Calculated properties

According to r2SCAN, Ag2 Au1 Ba5 O1 (Cmc2₁) has a DOS(EF) of 0.63 per eV per atom.
According to r2SCAN, Cr1 Mn1 Ta2 (Fm3̄m) has a DOS(EF) of 0.58 per eV per atom.
According to r2SCAN, Ba3 In4 Zn1 (Pmmn) has a DOS(EF) of 0.45 per eV per atom.
According to r2SCAN, Zn3Al4 (P6/mmm) has a DOS(EF) of 0.34 per eV per atom.
According to r2SCAN, Au3 Sn4 Sr2 Zn1 (P4̄m2) has a DOS(EF) of 0.33 per eV per atom.
According to r2SCAN+rVV10, Co2 S1 Se1 (P2) has a DOS(EF) of 0.48 per eV per atom.
According to r2SCAN, Eu5Pb3 (I4/mcm) has a DOS(EF) of 1.47 per eV per atom.
According to r2SCAN, Ag8 Pd3 (C2/m) has a DOS(EF) of 0.24 per eV per atom.
At the r2SCAN level, Zr2AsP (P63/mmc) shows a DOS(EF) of 0.27 per eV per atom.
At the r2SCAN level, LaMgPd2P2 (P-3m1) shows a DOS(EF) of 0.35 per eV per atom.
At the r2SCAN level, Y10Al4Ge11 (C2/m) shows a DOS(EF) of 0.44 per eV per atom.
According to r2SCAN, LiCu2Si (Fm-3m) has a DOS(EF) of 0.22 per eV per atom.
At the r2SCAN level, Be3 Ta1 (R3̄m) shows a DOS(EF) of 0.25 per eV per atom.
At the r2SCAN level, Ca2 Ga3 Pd1 (P6₃/mmc) shows a DOS(EF) of 0.39 per eV per atom.
At the r2SCAN+rVV10 level, As2 La3 Se1 (Immm) shows a DOS(EF) of 0.31 per eV per atom.
According to r2SCAN, Mn3Au7 (C2/m) has a DOS(EF) of 0.37 per eV per atom.